Calculated properties

Q: What does HSE06 hybrid DFT give for an added S atom (bonded to 1 O at 1.71 Å, 1 In at 2.43 Å, 1 Zn at 2.57 Å and 1 Ga at 2.65 Å; 0.7 Å into the amorphous InGaZnO4 from the interface) at an O vacancy with added S (charge +2; 0.7 Å into the amorphous InGaZnO4 from the interface) in a stack of a-Al₂O₃-coated a-InGaZnO₄ (remark: one small model of the interface; includes a wider rearrangement of the stack; atoms move off their sites)?
A: The net charge on S from ground-state IAO population analysis is 0.15 e.

Task: estimate the HSE06 hybrid DFT result for an added S atom (bonded to 1 Si at 2.05 Å; 0.6 Å into the amorphous SiO2 from the interface) at a Si dangling bond (backed by three Si, a model of the Pb1 centre) with added S (charge -1; at the interface) in a stack of SiO₂/Si(001) (remark: one small model of the interface).
Answer: net charge on S from ground-state IAO population analysis -0.66 e